When Fe2Ca2O5 in Cmce, #64 is calculated with r2SCAN+U, the net magnetic moment μ is 0.0 Bohr magnetons per atom.
We ran r2SCANh on Mg2SnP2Te in Cmc21 and found that its net magnetic moment μ is 0.0 Bohr magnetons per atom.